First-principles data

[PET-MAD-S 1.6 (machine-learned potential)] MgLaAu4Zn2 (10-10) surface (R-3m), 5.1-Å-thick slab: specific surface energy = 1.0 J/m²
[r2SCAN+rVV10] Ba3NiO4 (R-3c), substitutional Cs on the Ba site (CsBa), 1 out of 12: substitutional energy = 3.4 eV
[HSE06] IrPdZnSn (I-4m2), neutral Sn vacancy defect (VSn), 32-atom host supercell, chemical potentials taken from the elemental phases (remark: doubtful: it includes the strain energy of another functional's geometry): E_form = 1.8 eV
[EV93] AsSeCl (C2/m), 2D sheet, layer count 3: VBM depth below vacuum = 5.6 eV
[LDA] FeSbTe (001) surface (P21/c), 5.9-Å-thick slab: largest single-site spin moment (m_max) = 1.885 μ_B
[PET-MAD-S 1.6 (machine-learned potential)] InHfZr4N4 (Cm): bulk elastic modulus = 160 GPa
[PBEsol] MnRh3Pt (P21/m), (010) surface, 5.7 Å film (remark: not the ground state): mean NN distance = 2.590 angstrom, geometric slab thickness excluding atomic radii = 3.821 angstrom, minimum atomic pair distance r_min = 2.548 angstrom
[LDA] Ca2Zn7Cu5Ge4 (Fmm2) (remark: doubtful: it includes the strain energy of another functional's geometry): formation energy per atom = -0.2 eV atom⁻¹
[HSE06] Rh5Ge3 (Pbam), (100) surface, 10.8 Å film: DOS within ~0.2 eV of EF = 0.430 states/eV per atom
[PBEsol] CaCoPdGe2 (I-4m2), (100) surface, 4.1 Å film: specific surface energy = 1.3 J/m²
[SevenNet-0 (machine-learned potential)] Fe2Co3Pd3 (P3m1): volume = 13 A^3/atom
[PBEsol] Rb2Na2Pb4Sb3As (Cm): bulk elastic modulus = 21 GPa